{"compound": "Al8Mn4La", "space_group": "I4/mmm", "method": "r2SCAN", "bulk elastic modulus [GPa]": 88}
{"compound": "Ru2Mn6C", "space_group": "I4/mmm", "method": "r2SCAN", "bulk elastic modulus [GPa]": 142}
{"compound": "Cu5Co13Y6", "space_group": "R-3m", "method": "r2SCAN", "bulk elastic modulus [GPa]": 122}
{"compound": "CaRu2Ge2", "space_group": "I4/mmm", "method": "r2SCAN", "bulk elastic modulus [GPa]": 113}
{"compound": "TlRb3At4", "space_group": "R-3m", "method": "r2SCAN+rVV10", "bulk elastic modulus [GPa]": 13}
{"compound": "ZrGe2", "space_group": "Cmcm", "method": "r2SCAN", "bulk elastic modulus [GPa]": 117}
{"compound": "V2MgS3", "space_group": "P63/mmc", "method": "r2SCAN", "bulk elastic modulus [GPa]": 92}
{"compound": "YNiO2", "space_group": "C2/m", "method": "r2SCAN+U", "bulk elastic modulus [GPa]": 125}